DFT results

| crystal | system | functional | remark | result |
|---|---|---|---|---|
| Hf(MeCp)2Me(OMe) adsorbed on bare Ru(0001) | molecularly adsorbed at 0.63 per nm² | vdW-DF2 | the same calculation in r2SCAN+rVV10 missed its lab check; partly dissociated, with a bond stretched by over 18%; at best metastable, as a reacted form is lower in r2SCAN+rVV10 | electronic adsorption energy ΔE_ads, exothermic negative -0.50 eV |
| rearranged amorphous SiO2 with F | one impact of a neutral 50 eV Ar atom, incident along the surface normal, aim point 0.1 Å from the topmost Si, trajectory 0.89 Å from F (0.8 Å above the top) and 0.10 Å from Si (0.4 Å below the top), T = 0 K | r2SCAN molecular dynamics | not checked against measurements; one trajectory, not a mean; a learned potential made the glass | kinetic energy of the scattered Ar 5.66 eV; reflected Ar energy as a percentage of its incident energy 11.3 %; off-normal exit angle of the reflected Ar projectile 69 °; scattering angle θ of reflected argon (from the direction of incidence) 111 ° |
| fluorine-terminated m-HfO2(-111) with a F surface density of 18.3 nm⁻² | reaction Hf* + 4 F* + 3 Hdmae(g) → Hf vacancy + HfF(dmae)3(g) + 3 HF(g) (dmae = 2-dimethylaminoethoxide) at a top Hf atom (originally bonded to 6 F; already out on the surface, 6.3 Å from its lattice site), on a reconstructed surface, cell area 1.31 nm² | rev-vdW-DF2//r2SCAN+rVV10 | r2SCAN+rVV10 missed its lab check on which materials etch; the surface has many rebuilt forms, and lower ones may exist; the surface is metastable, as it has a lower form | overall reaction energy per atom removed 2.09 eV |
| bromellite (BeO) | B atom occupying a Be lattice site, total magnetic moment 1 μB for q = 0 and 0 μB for q = -1 | HISS | one charge is never the lowest (negative U); such barriers missed their lab check, and real ones can be far lower | classical electron-capture energy barrier from the crossing of the configuration-coordinate curves, initial charge 0 0.06 eV; ΔEb for e⁻ capture (Marcus), initial charge state 0 0.04 eV; Marcus barrier for hole capture in charge state -1 2.18 eV |